When GaInS6Sc2 in Cm is calculated with DFT-LDA, the harmonic average of the effective mass of holes over crystal directions is 0.611 m₀, the Hill-averaged shear modulus GH is 27.17 GPa, the Young's modulus E in the Hill approximation is 70.33 GPa, the polycrystalline Poisson's ratio ν (Hill average) is 0.294 and the polycrystalline P-wave velocity is 4.948 km/s.